Calculated properties

PBEsol ΔSCF on r2SCAN geometries gives the vacancy-Al pair (V$_\text{O}$–Al$_\text{Hf}$) in monoclinic hafnia (P2$_{1}$/c) (charge +1, on the O site with 3 Hf at 2.04 to 2.14 Å, atom: O with 1 Al at 1.91 Å and 2 Hf at 2.04 to 2.07 Å, 1.9 Å from the defect) (remark: such values missed their lab check) a ΔE$_{B}$(O 1s) relative to the same site in the perfect lattice of 0.31 eV and an O 1s BE shift referenced to the mean over O sites in the pristine host of 0.08 eV.
rev-vdW-DF2 predicts that the band of the scissor of NH2 bonded to Al (6 modes per cell) at the reacting site before the step N-H* + HfCl4 → N-HfCl3* + HCl on AlN(10$\bar{1}$0) surface with each top-layer Al capped by one NH$_{2}$ and each top-layer N by one H (supercell cross-section 0.9 nm²) has a harmonic band position averaged over modes with intensities as weights of 1518 1/cm.
r2SCAN+rVV10//rev-vdW-DF2 gives IrCl$_{2}$(ad) + H(ad) → IrCl(ad) + HCl(ad) on IrSi(011) (Si termination, b < a < c) (remark: this method puts whole depositions too far uphill) a ΔE$_{rxn}$ (species adsorbed separately) of 1.08 eV.
LAK on r2SCAN geometries gives an O atom (neighbours Zn at 1.95 Å (which has 4 O), In at 2.18 Å (5 O), In at 2.21 Å (4 O), In at 2.26 Å (5 O); 3.16 Å from the defect) at an O vacancy (charge +1; the missing O was bonded to 2 In and 1 Zn; nearest metals In at 1.9 Å, In at 2.2 Å, Zn at 2.5 Å, Ga at 3.4 Å and Ga at 3.6 Å) in non-crystalline InGaZnO$_{4}$ (remark: a learned potential made the glass; this form is never the stable one in HSE06) a s-projected atomic spin population (PAW sphere) of 0.004 electrons and a p contribution to the atom's net spin in its projector augmented-wave (PAW) sphere of 0.039 electrons.
DFT (r2SCAN) gives W on Rh's site in RhAl (Pm-3m) a point-defect relaxation volume from a 216-site supercell calculation of 3.8 Å³, a distance from the point-defect atom to the closest aluminum atom of 2.58 angstrom and a Bader charge of the W defect atom of -2.69 e.
ωB97X-D3(BJ) predicts that gaseous Ti(CH3O)CpCl2 has an electric dipole moment of 5.36 D.
RPBE//rev-vdW-DF2 predicts that the reaction CH3C(CH3)(O)NC(CH3)N* → CH3C(CH3)NC(CH3)N* + O* on Cu(111) (remark: not checked against measurements) has a ΔE$_{rxn}$ (species adsorbed separately) of -0.07 eV.
hybrid DFT (HSE06) predicts that a Si dangling bond (backed by three C) with added SH near the interface of SiO2 on the polar faces of 4H-SiC (Si-face (0001) 4H-SiC under study at interface 1 with SiO$_{2}$, defect depth 0.8 Å in the 4H-SiC) (remark: one site in one model; the site was built around H, so may be tight; a lower structure may be missing; not checked against measurements) has a SH-radical binding energy (bound if >0), q = +1 before and after binding of 0.19 eV and a binding energy (positive if bound) relative to a free SH radical (Fermi level at the VBM of 4H-SiC) of 0.19 eV.
HSE06 on r2SCAN geometries gives the recoil ejection of H from the surface of α-cristobalite SiO2(101) with 2.4 OSiMe3 and 2.4 OH per nm² (T = 0 K, cell area A = 1.63 nm², outward recoil ⊥ surface, outermost H bound to 1 surface C) (remark: not checked against measurements) an unrelaxed removal energy of neutral H (all atoms fixed) of 4.87 eV.
r2SCAN+rVV10 gives the reaction [C5H6O2]H* + Hf(MeCp)2Me(OMe) → [C5H6O2]Hf(MeCp)2(OMe)* + CH4 (Hf(MeCp)2Me(OMe) = methoxo(methyl)bis(methylcyclopentadienyl)hafnium) at a full inhibitor layer of acetylacetone (enol) (bound by Hacac → C5H7O2* + ½ H2; 2.5 per nm²), less one molecule per cell, on bare Ru(0001) (1.57 nm² cell) an interatomic distance between the reacting hydrogen and carbon atoms at the transition state of 1.45 angstrom, an interatomic distance between the reacting hafnium and oxygen atoms at the transition state of 2.78 angstrom, an interatomic distance between the reacting oxygen and hydrogen atoms at the transition state of 1.19 angstrom and an interatomic distance between the reacting hafnium and carbon atoms at the transition state of 2.40 angstrom.
r2SCAN-D4//PBE0-D3(BJ) predicts that the gas-phase reaction SiHCl3 + HF → SiFCl3 + H2 (remark: not checked against measurements; the barrier from the reactants' complex may be much higher) has a ΔH^‡ at 298 K for one step, referenced to isolated reactants of 120.1 kJ/mol.
transition-state theory with Eckart tunneling on ωB97M-V//ωB97X-D3(BJ) gives the gas-phase reaction RuO4 + SiH3NHSiH3 → RuO3(N(SiH3)2)(OH) (second reactant: a molecular model of an imide bridge; surface modeled: silicon nitride) (remark: not checked against measurements; spin-contaminated; part of the path wasn't followed, so the barrier may be higher) a log10 P$_{rxn}$ (per collision, T = 100 °C, high-pressure limit) of -24.3, a log10 P$_{rxn}$ (per collision, T = 200 °C, high-pressure limit) of -20.4, a log10 P$_{rxn}$ (per collision, T = 300 °C, high-pressure limit) of -17.7 and a log10 P$_{rxn}$ (per collision, T = 400 °C, high-pressure limit) of -15.8.